First-principles data

r²SCAN predicts that TiFeCoSi (space group R-3m, No. 166) has a formation energy of -0.57 eV/atom. r2SCAN+U gives MgCo2O4 (space group Fd-3m, No. 227) a computed band gap of 2.83 eV. HSE06 predicts that GeSi8As3 (space group P3m1) has a formation energy of 0.00 eV/atom. r²SCAN gives GdO(OH) (space group P21/m) a bulk modulus of 110 GPa. RPBE predicts that the (111) facet of Pd4B (space group Fdd2, No. 43) has an adsorption energy of O by RPBE of 0.00 eV, an adsorption energy of CO by RPBE of -1.17 eV and an adsorption energy of O less that of CO by RPBE of 1.17 eV. r²SCAN gives the (110) surface of Fe2TiAl (space group Fm-3m) a work function of 4.49 eV. HSE06 predicts that Fe23RuTeS47 (space group Pm, No. 6) has a computed band gap of 2.12 eV. r2SCAN+rVV10 gives CsRbNi12In14 (space group P-3m1) a density of 7.49 g/cm³, an energy above competing phases of 11 meV/atom, a cohesive energy of 3.70 eV/atom and a states at Fermi level of 0.43 per eV per atom. r²SCAN gives the (010) facet of ordered Sn0.1Si0.9 (space group Imm2, No. 44) a surface energy of 1.49 J/m2. HSE06 gives AgBe2AlTe4 (space group Pmn21) a computed band gap of 2.44 eV. r2SCAN+rVV10 predicts that Mo2O5(TeO3) (space group P-1, No. 2) has a formation energy of -1.76 eV/atom. r²SCAN predicts that MnFe3Al (space group P2_1/c, No. 14) has an energy of the cheapest swap of two unlike atoms of 0.02 eV.